First-principles data

r2SCAN+rVV10 predicts that the 121Sb Mössbauer spectrum of orthorhombic SrLa4Sb5 in #71 has a mean isomer shift against InSb of 0.83 mm/s.

r2SCAN+rVV10 predicts that rhombohedral ordered Cs0.5Rb0.5GaI4 in #148 has a theoretical least direct gap with spin-orbit coupling of 2.88 eV.

r2SCAN+rVV10 predicts that monoclinic CsAgTeS3 in #14 has an elastic constant (C11) of 30.3 GPa, an elastic constant (C12) of 14.8 GPa, an elastic constant (C13) of 14.4 GPa, an elastic constant (C22) of 41.4 GPa, an elastic constant (C23) of 9.8 GPa and an elastic constant (C33) of 33.6 GPa.

r2SCAN+rVV10 predicts that β-glycine (C2H5O2N) in P21 has a distance to the next valence band of 0.00 eV.

r2SCAN+rVV10 gives cubic ordered Rb0.25Na0.75CaCl3 in #204 an energy above hull of 24 meV/atom, a cohesive energy of 3.99 eV/atom and a density of 2.30 g/cm³.

r²SCAN gives orthorhombic Sc2Ir5B4 in #69 a plasma frequency of 3.38 eV, a rms Fermi velocity of 4.34 ×10⁵ m/s, a resistivity times mean free path of 20.0 ×10⁻¹⁶ Ω m², a lowest plasma frequency of 2.94 eV, a highest plasma frequency of 3.91 eV and a resistivity times mean free path along best axis of 14.8 ×10⁻¹⁶ Ω m².

r2SCAN+rVV10 gives monoclinic C2H2O4·2H2O in #14 an electron mass (along b) of 2.1 m_e and an electron mass (along a) of 3.7 m_e.

r²SCAN gives tetragonal Ti3TaRu4 in #139 a nearest neighbours (Ti–Ru) of 2.66 Å and a nearest neighbours (Ta–Ru) of 2.68 Å.

r²SCAN gives Sc4RuZn in P4/mmm a net moment of 0.00 μB per atom.

r2SCAN+rVV10 predicts that (NH4)2ReCl6 in Fm-3m has an electrons per atom (filled shells, Cl 3p) of 5.5 and a band centre from the valence band top (filled shells, Cl 3p) of -2.90 eV.

r2SCAN+rVV10 gives tetragonal LaBiS in #129 a mean interband ε2 from 800 to 2500 nm of 7.8.

r²SCAN predicts that tetragonal Rh2CrSn in #123 has a largest spin moment within a sphere of 3.39 μB.